Calculated properties

GaP grown in a hydrogen ambient (10^−1 bar, 720 °C, anion share 0.5) with Zn at a doping level of 10^19.3 cm⁻³ and given a post-growth anneal at 550 °C was studied in VASP (PBEsol with hybrid band edges), where its log10 of the free hole concentration p in cm⁻³ equals 18.82, its thermal ionisation energy of the acceptor equals 0.0451 eV, its log₁₀ of the solute saturation concentration in cm⁻³ equals 19.31 and its thermodynamic supersaturation equals -0.00195 eV.
Within VASP (PBEsol), GaSb:Be ([Be] = 10^20.3 cm⁻³, growth temperature 600 °C, anion share 0.7) is found to have a log10 of the free hole concentration p in cm⁻³ of 20.30 and a thermodynamic supersaturation of -0.0492 eV.
Within HSE (25% exact exchange in Si, 33% in Ge) defect energies with mass action, Ga-doped Ge (10^19.8 cm⁻³) grown at 600 °C is found to have a log10 of the free hole concentration p in cm⁻³ of 19.80, a log₁₀ of the solute saturation concentration in cm⁻³ of 20.46 and a thermodynamic supersaturation of -0.353 eV.
diamond (C), doped with 10^20.05 cm⁻³ B and 10^18 cm⁻³ N, grown at 1700 °C with 10^−1 bar of hydrogen, annealed at 600 °C was studied in our DFT code (r2SCAN) (remark: hydrogen from H2 or its compound with the anion, whichever gives it the lower chemical potential), where its log10 of the free hole concentration p in cm⁻³ equals 19.71, its log₁₀ of the solute saturation concentration in cm⁻³ equals 15.80 and its thermodynamic supersaturation equals 0.440 eV.